Calculated properties

At the r²SCAN shifted to the HSE06 gap level, Rb3RuO3 (Cmcm) shows a theoretical absorption edge offset above Eg of 0.06 eV, a direct optical absorption onset E_onset at 10 μm⁻¹ of 2.55 eV, a linear absorption coefficient (direct transitions, 589 nm) of 0.00 per μm and a theoretical maximum power conversion efficiency of a 0.5 μm thick solar cell from direct absorption of 6.3 %.
At the r²SCAN shifted to the HSE06 gap level, bismuth copper oxide (BiCu2O4) (#88) shows a theoretical absorption edge offset above Eg of 0.05 eV, a direct optical absorption onset E_onset at 10 μm⁻¹ of 1.63 eV, a linear absorption coefficient (direct transitions, 589 nm) of 39 per μm and a theoretical maximum power conversion efficiency of a 0.5 μm thick solar cell from direct absorption of 30.5 %.
At the r²SCAN+rVV10 shifted to the HSE06 gap level, LiCa2BiSe4 (P2/m) shows a theoretical absorption edge offset above Eg of 0.16 eV, a direct optical absorption onset E_onset at 10 μm⁻¹ of 2.97 eV, a linear absorption coefficient (direct transitions, 589 nm) of 0.00 per μm and a theoretical maximum power conversion efficiency of a 0.5 μm thick solar cell from direct absorption of 13.2 %.
At the r²SCAN+rVV10 shifted to the HSE06 gap level, FrGdSe4 (P4/nbm) shows a theoretical absorption edge offset above Eg of 0.92 eV, a direct optical absorption onset E_onset at 10 μm⁻¹ of 2.69 eV, a linear absorption coefficient (direct transitions, 589 nm) of 0.00 per μm and a theoretical maximum power conversion efficiency of a 0.5 μm thick solar cell from direct absorption of 9.2 %.
At the r²SCAN shifted to the HSE06 gap level, Sr2Cu2S3 (C2/m) shows a theoretical absorption edge offset above Eg of 0.16 eV, a direct optical absorption onset E_onset at 10 μm⁻¹ of 3.07 eV, a linear absorption coefficient (direct transitions, 589 nm) of 0.00 per μm and a theoretical maximum power conversion efficiency of a 0.5 μm thick solar cell from direct absorption of 11.6 %.
At the r²SCAN shifted to the HSE06 gap with spin–orbit coupling level, Zr2Pd2InBi intermetallic (#122) shows a theoretical absorption edge offset above Eg of 0.31 eV, a direct optical absorption onset E_onset at 10 μm⁻¹ of 1.33 eV, a linear absorption coefficient (direct transitions, 589 nm) of 53 per μm and a theoretical maximum power conversion efficiency of a 0.5 μm thick solar cell from direct absorption of 14.0 %.
At the r²SCAN shifted to the HSE06 gap level, lanthanum copper selenide (LaCu3Se3) (#162) shows a theoretical absorption edge offset above Eg of 0.45 eV, a direct optical absorption onset E_onset at 10 μm⁻¹ of 2.48 eV, a linear absorption coefficient (direct transitions, 589 nm) of 0.33 per μm and a theoretical maximum power conversion efficiency of a 0.5 μm thick solar cell from direct absorption of 14.8 %.
At the r²SCAN shifted to the HSE06 gap level, cesium potassium iridium oxide (Cs2K2IrO6) (#12) shows a theoretical absorption edge offset above Eg of 0.02 eV, a direct optical absorption onset E_onset at 10 μm⁻¹ of 1.45 eV, a linear absorption coefficient (direct transitions, 589 nm) of 0.70 per μm and a theoretical maximum power conversion efficiency of a 0.5 μm thick solar cell from direct absorption of 25.9 %.
At the r²SCAN shifted to the HSE06 gap level, thorium(IV) nitride (#166) shows a theoretical absorption edge offset above Eg of 0.74 eV, a direct optical absorption onset E_onset at 10 μm⁻¹ of 3.28 eV, a linear absorption coefficient (direct transitions, 589 nm) of 0.00 per μm and a theoretical maximum power conversion efficiency of a 0.5 μm thick solar cell from direct absorption of 3.1 %.
According to r²SCAN shifted to the HSE06 gap, 2H-silver gallium oxide has a theoretical absorption edge offset above Eg of 2.02 eV, a direct optical absorption onset E_onset at 10 μm⁻¹ of 4.41 eV, a linear absorption coefficient (direct transitions, 589 nm) of 0.00 per μm and a theoretical maximum power conversion efficiency of a 0.5 μm thick solar cell from direct absorption of 0.1 %.
At the r²SCAN+U shifted to the HSE06 gap level, nickel palladium platinum oxide (NiPdPt2O6) (#65) shows a theoretical absorption edge offset above Eg of 0.29 eV, a direct optical absorption onset E_onset at 10 μm⁻¹ of 2.82 eV, a linear absorption coefficient (direct transitions, 589 nm) of 0.00 per μm and a theoretical maximum power conversion efficiency of a 0.5 μm thick solar cell from direct absorption of 12.8 %.
At the r²SCAN+U shifted to the HSE06 gap level, indium manganite (#194) shows a theoretical absorption edge offset above Eg of 0.25 eV, a direct optical absorption onset E_onset at 10 μm⁻¹ of 2.48 eV, a linear absorption coefficient (direct transitions, 589 nm) of 0.00 per μm and a theoretical maximum power conversion efficiency of a 0.5 μm thick solar cell from direct absorption of 14.8 %.